Computed values

compound; symmetry; case; functional; remark; surface energy γ [J m⁻²]; measured
BaZnAlSi2; I-4m2; (100) surface, 4.4 Å film; DFT (LDA); doubtful: it includes the strain energy of another functional's geometry; 0.92; -
TbAu2Si2; No. 139; (100) face, 4.2 Å thick layer; PET-OMat-S (machine-learned potential); -; 1.04; -
SrScCuSSe2; No. 63; (110) face, 11.2 Å thick layer; DFT (r2SCAN); -; 0.67; -
Co4Cu; No. 166; (0001) face, 10.1 Å thick layer; MS-B86bl; doubtful: it includes the strain energy of another functional's geometry; 2.33; -
HfO2; Pmn21; (100) surface, 3.4 Å film; hybrid DFT (HSE06); -; 1.25; -
wolframite-type GaNbO4; -; (010) face, 16.7 Å thick layer; r²SCAN+D3(BJ)-ATM; -; 1.39; -
HfZr2NbN4; No. 123; (110) face, 6.7 Å thick layer; HSE03; doubtful: it includes the strain energy of another functional's geometry; 1.51; -
4H-Ag; No. 194; (11-20) face, 5.7 Å thick layer; DFT (PBEsol); -; 1.21; Ag (Fm-3m): mean surface energy = 1.1 J/m² (solid-vapour, at the melting point)
MgY3N; No. 167; (10-10) face, 5.9 Å thick layer; DFT (r2SCAN); -; 1.21; -
MgLa3Al; Cmcm; (001) surface, 5.4 Å film; HSE12; doubtful: it includes the strain energy of another functional's geometry; 0.82; -
ZrW4Mo5; No. 123; (101) face, 12.4 Å thick layer; MACE-MPA-0 (machine-learned potential); -; 3.30; -
Nb5Te4; No. 87; (101) face, 10.3 Å thick layer; hybrid DFT (HSE06); doubtful: it includes the strain energy of another functional's geometry; 1.17; -
ordered Mg0.4Cd0.6Se0.6Te0.4; No. 160; (11-20) face, 8.8 Å thick layer; TM; doubtful: it includes the strain energy of another functional's geometry; 0.35; -
MnSn4Te5; No. 79; (110) face, 6.9 Å thick layer; PET-OMat-S (machine-learned potential); not the ground state; 0.16; -
SrPt2SnAs; P21/m; (100) surface, 9.1 Å film; PET-OMAD-S (machine-learned potential); -; 0.68; -
Sc3PdO; No. 140; (100) face, 12.1 Å thick layer; DFT (r2SCAN); -; 1.46; -
HfTi3Pd2; P4mm; (110) surface, 4.4 Å film; DFT (PBEsol); -; 2.02; -
CaPtSi; No. 62; (010) face, 8.7 Å thick layer; DFT (PBEsol); -; 1.15; -
Ga5PSb4; Imm2; (100) surface, 6.3 Å film; PET-MAD-S 1.6 (machine-learned potential); -; 0.60; -
RaS2; C2/c; (010) surface, 7.2 Å film; hybrid DFT (HSE06); doubtful: it includes the strain energy of another functional's geometry; 0.60; -
Y2C; No. 227; (001) face, 12.8 Å thick layer; hybrid DFT (HSE06); doubtful: it includes the strain energy of another functional's geometry; 0.89; -
β-TiCu4; -; (100) face, 4.5 Å thick layer; DFT (LDA); doubtful: it includes the strain energy of another functional's geometry; 2.09; -
LaY2Cu; No. 123; (110) face, 7.4 Å thick layer; DFT (r2SCAN); -; 0.93; -
Hg4ZnSe2Te3; Imm2; (100) surface, 8.9 Å film; PBEsol+D3; doubtful: it includes the strain energy of another functional's geometry; 0.42; -